Calculated properties

| crystal | space group | system | functional | remark | substitution energy [eV] |
|---|---|---|---|---|---|
| AsMgNa | P4/nmm | Se substituting for As, 1 in every 8 substituted | GGA-PBE | - | -0.08 |
| antifluorite Mg2Ge | Fm-3m | Cu substituting for Mg, 1 in 32 | r²SCAN | doubtful | 1.30 |
| marcasite-type RuTe₂ | Pnnm | Bi substituting for Ru, 1 in every 8 substituted | GGA-PBE | - | 2.85 |
| ordered In₀.₅Ga₀.₅AlO₃ | R3 | Sn substituting for Al (site 2 of 2), 1 in every 8 substituted | r2SCAN+rVV10 | doubtful: it includes the strain energy of another functional's geometry | 6.38 |
| Sn3PbSe4 | Pm-3m | In substituting for Sn, 1 in 12 | r2SCAN+rVV10 | doubtful: it includes the strain energy of another functional's geometry | -0.06 |
| alpha2-GaTi₃ | - | In substituting for Ga, 1 in every 6 substituted | r2SCAN+rVV10 | - | 0.82 |
| monoclinic Ge₂In₂O₇ | - | Sb substituting for Ge, 1 in every 6 substituted | GGA-PBEsol | doubtful | 2.36 |
| ordered Sn₀.₃₇₅Si₀.₆₂₅ | P3m1 | B substituting for Si (site 3 of 5), 1 in every 20 substituted | MACE-MPA-0 (machine-learned potential) | - | 0.81 |